DFT results

compound & symmetry & system & functional & result \\
\hline
TiGeVO$_6$ & P4$_2$nm, no. 102 & gap: G0W0, wavelength: 193, period: 100, width: 30, height: 150 & r2SCAN+U with the gap of VASP's G0W0 from r2SCAN, with independent particles & film's refractive index n at 193 nm 2.24; film's extinction coefficient k at 193 nm 1.07 \\
SrTeO$_3$ & P2$_1$/c, no. 14 & - & HSE & computed band gap 5.09 eV \\